{"formula": "monoclinic Na₂Ca₂ThO₅", "sg": "C2/m", "xc": "r2SCAN", "computed energy gap [eV]": 4.53}
{"formula": "Ba3LaFe4O12", "sg": "R-3", "xc": "r2SCAN", "magnetization M [μ_B/atom]": 0.00}
{"formula": "monoclinic Na₃TaO₄", "sg": "P2/c", "xc": "r2SCAN", "crystallographic density Dx [g cm⁻³]": 5.42, "energy relative to competing phases [meV per atom]": -95, "cohesive energy of the solid [eV atom⁻¹]": 5.33}
{"formula": "spinel Lu₂MnS₄", "xc": "PBE", "crystallographic density Dx [g cm⁻³]": 5.44, "energy relative to competing phases [meV per atom]": 13, "cohesive energy of the solid [eV atom⁻¹]": 5.11, "experiment": "density 5.44 g/cm³ (spinel)"}
{"formula": "marcasite FeS₂", "sg": "Pnnm", "case": "NSP calculation", "xc": "r2SCAN", "rigidity modulus [GPa]": 136, "elastic modulus [GPa]": 316, "experiment": "FeS2 (pyrite, Pa-3): shear modulus 125.8 GPa, Young's modulus 299.9 GPa"}
{"formula": "Ca2TeSe", "sg": "R-3m", "xc": "HSE06", "computed energy gap [eV]": 2.35}
{"formula": "triclinic PbC₆ClF", "sg": "P1", "xc": "r²SCAN+rVV10", "elastic modulus [GPa]": 132}
{"formula": "orthorhombic MoTcF₇", "sg": "Cmmm", "xc": "r²SCAN+U", "maximum on-site magnetic moment [Bohr magnetons]": 1.55, "μ0M [T]": 0.00, "min(E_non-FM) − EFM [meV per magnetic atom]": -93.9}
{"formula": "tetragonal Ca₂Au₂In", "sg": "P4/mbm", "xc": "r2SCAN", "magnetization M [μ_B/atom]": 0.00}
{"formula": "orthorhombic UO₃", "sg": "Pnma", "xc": "r2SCAN", "magnetization M [μ_B/atom]": 0.00}
{"formula": "trigonal Rb₂Yb₂Pt₇", "sg": "P3̄m1", "xc": "r2SCAN", "magnetization M [μ_B/atom]": 0.05}
{"formula": "CaAlTiN3", "sg": "P63mc", "xc": "PBE", "formation energy from the elements [eV atom⁻¹]": -1.27}